Simulation summary

When germanium diffusion via vacancies in MoN [Pnma, orthorhombic] (Mo-site substitution plus Mo vacancy, b < c < a cell convention) is calculated with DFT (r2SCAN) (remark: a structure wasn't relaxed in its final electronic state), the QB(Ge, TS) from Bader charge analysis is 1.43 e, the transition-state germanium magnetic moment is 0 μ_B, the relaxation volume ΔV_rel at the transition state is 1.0 Å³, the closest Ge-N contact in the saddle-point configuration is 1.88 Å and the closest Ge-Mo contact in the saddle-point configuration is 2.36 Å.
When interstitial H in amorphous Ga-Sn oxide (Ga:Sn = 1:1) (mean over sites) is calculated with DD-PBE0 (remark: a learned potential made the glass; not checked against measurements; only 5 of 12 sites gave a value), the ΔE‡ of the lowest-barrier hop from H on metal to hydroxyl, defect charge -1 is 0.67 eV.
When zinc at the silicon position in zincblende Si0.5Ge0.5 (an ordered alloy, charge -1, spin 1/2, about Cs symmetry, nucleus: Ge with 3 Si at 2.38 to 2.41 Å and 1 Zn at 2.39 Å, 3.93 Å from the atom with the most spin, mean of 2 alike) is calculated with DD-PBE0 on HSE06 geometries (remark: probably depends on the cell's size), the spin density integrated over the atom's Voronoi cell is 0.026 electrons.
We ran rev-vdW-DF2 on SiFI2 adsorbed on Si/Ti-terminated Ti5Si3(0001) (remark: the program warned about an electronic state) and found that its net Bader charge of the adsorbate is -0.87 e, its adsorption-induced work function change at a coverage of one adsorbate per 1.44 nm² is 0.01 eV and its highest unscaled harmonic adsorbate frequency ω_max is 675 cm⁻¹.
We ran r2SCAN ΔSCF on Al on Si's site next to interstitial K in alpha-quartz SiO2 [P3221] (charge 0, atom: O with 1 Si at 1.58 Å, 1 Al at 1.76 Å and 1 K at 2.38 Å, 1.8 Å from the defect) (remark: such values missed their lab check) and found that its O 1s XPS chemical shift relative to the defect-free host is -1.18 eV, its initial-state component of the oxygen 1s XPS chemical shift, referenced to the defect-free host is -1.03 eV and its screening contribution to the O 1s binding-energy shift with respect to the pristine crystal is -0.15 eV.
We ran PBEsol on r2SCAN+rVV10 geometries on perovskite SrZrO3 with 2 Ga for Zr and 1 O vacancy in 8 formula units (lowest arrangement found, stress-free, space group Amm2, pseudocubic axes a ≤ b ≤ c) (remark: not checked against measurements) and found that its mean Born effective charge Z*aa of Ga is 3.87 e, its average Ga Born charge Z* parallel to b is 3.87 e, its mean Born effective charge Z*cc of Ga is 2.25 e, its mean Born effective charge Z*aa of O is -2.70 e, its average O Born charge Z* parallel to b is -2.70 e and its mean Born effective charge Z*cc of O is -2.61 e.
We ran HSE06 ΔSCF on r2SCAN+rVV10 geometries on a surface O atom (bonded to Ti, and to Al of the adsorbate; accepting an H bond from O; 0.1 Å below the adsorbate-free surface's top heavy atom) beside the adsorbed product of the step O-H* + AlMe3 → O-AlMe2* + CH4 on hydroxylated (001) face of anatase-phase TiO2 bearing 4.7 terminal OH groups per square nanometer (0.78 nm⁻² coverage) (remark: its lab check passed, but had no case like this; the real surface's full reconstruction is left out; the product may have lower forms) and found that its EB(O 1s) (adsorbate-free surface E_vac = 0, calibrated to one experimental line) is 535.60 eV and its O 1s binding energy shift relative to the substrate peak is -0.15 eV.
When boron diffusing through bulk rhodium is calculated with DFT (r2SCAN) (remark: this method missed its lab check), the energy of substitutional B relative to the lowest-energy B configuration there is 1.23 eV and the energy of B in the interstitial position above its ground-state configuration there is 0.00 eV.
We ran rev-vdW-DF2 on CH3C(CH2)NH2* dissociation to CH3C(CH)NH2* + H* at the (111) surface of platinum and found that its breaking C-H bond distance at the TS is 1.54 Å, its absolute value of the transition-state imaginary frequency, frozen slab is 845 cm⁻¹, its q_Bader(ads) at the TS is 0.15 e and its zero-point energy correction to the forward activation energy is -0.16 eV.
When Br loss from MoO2Br2* to give MoO2Br* and Br* on the Si-terminated (112) facet of tetragonal-phase MoSi2 already carrying 8.1 Cl adatoms per nm² (surface cell area 1.24 nm²) is calculated with optB88-vdW//rev-vdW-DF2 (remark: the same calculation in rev-vdW-DF2 missed its lab check on clean surfaces' barriers; the layer has a lower arrangement that the search missed; the barrier may be far too high, as the path may not begin at the reactant's lowest pose; the saddle has no imaginary mode on a rigid slab; the surface itself rearranges; the layer rearranges into a higher form than its reference, and a lower one may exist; may include a further rebuilding of the surface), the apparent activation barrier, referenced to the gas-phase reactant is 0.58 eV.
We ran DD-r2SCAN on a complex of arsenic at the nitrogen position and a vacant nitrogen site in hexagonal GaN (overall spin moment 0 μB when the defect charge is +3, 1 μB when it is +2, metastable arrangement when it is +2) (remark: one charge is never the lowest (negative U)) and found that its ΔQ in the one-dimensional configuration coordinate diagram (+3/+2) is 4.18 amu^½ Å and its maximum ionic displacement between the +3 and +2 charge states is 0.29 Å.
When N on O's site next to Ti on Mg's site in MgO [Fm-3m] (charge +2, spin 1/2, about C2v symmetry, nucleus: Mg with 5 O at 2.03 to 2.17 Å and 1 N at 2.18 Å, 2.18 Å from the atom with the most spin, mean of 4 alike) is calculated with PBEsol on HSE06 geometries (remark: the isotropic part lacks core polarization), the isotropic part of the ²⁵Mg hyperfine tensor is 0.88 MHz and the b(²⁵Mg) = (A∥ − a)/2 is -0.63 MHz.